{"compound": "W₂Ga₅(110) slab", "space_group": "P4/mbm", "system": "terminated by 2 Ga (out of WGa₂) over W (out of WGa₂) and 2 Ga", "method": "r²SCAN", "half the trace of the surface stress tensor (tensile positive) [N/m]": 2.8}
{"compound": "palladium thiophosphate", "space_group": "P3̄m1", "system": "Br at the S position (BrS), 2d site at (1/3, 2/3, 0.6)", "method": "HSE06", "remark": "further charges may be stable", "(+1/-1) level relative to the valence band maximum [eV]": 1.96, "(+1/-1) level's depth below the conduction band minimum [eV]": 0.63}
{"compound": "Zn2Si2SbAs3", "space_group": "C2", "system": "interstitial H", "method": "r2SCAN with HSE06 band edges", "(+1/-1) level relative to the valence band maximum [eV]": 0.59, "(+1/-1) level's depth below the conduction band minimum [eV]": 0.80}
{"compound": "ordered Mg₀.₁₂₅Cd₀.₈₇₅Te(100) slab", "space_group": "F4̄3m", "system": "terminated by a half layer of Cd over 4 Te, from the bulk band edges", "method": "r2SCAN+rVV10", "conduction band minimum below the vacuum level [eV]": 4.05}
{"compound": "zircon (ZrSiO₄)", "system": "F at the O position next to N at the O position (FO–NO)", "method": "HSE06", "(+2/+1) level relative to the valence band maximum [eV]": 1.14, "(+2/+1) level's depth below the conduction band minimum [eV]": 5.31, "(+1/0) level relative to the valence band maximum [eV]": 2.08, "(+1/0) level's depth below the conduction band minimum [eV]": 4.37}
{"compound": "Ti₂NbBi(110) slab", "space_group": "P4/mmm", "system": "terminated by Ti₂NbBi over Ti₂NbBi", "method": "r²SCAN", "half the trace of the surface stress tensor (tensile positive) [N/m]": 2.5}
{"compound": "cubic SrMoO3", "space_group": "Pm-3m", "system": "(210) surface, ending in 0.5 O (out of MoO2) over SrO", "method": "r²SCAN", "work function Φ [eV]": 3.06}
{"compound": "RbF·H₂O(100) slab", "space_group": "Pnma", "system": "terminated by Rb over F", "method": "r²SCAN", "half the trace of the surface stress tensor (tensile positive) [N/m]": -0.1}